DFT results

compound & space group & functional & calculated direct band gap [eV] \\
\hline
sodium manganese sulfide (NaMn₅S₈) & #1 & DFT (r2SCAN) & 0.41 \\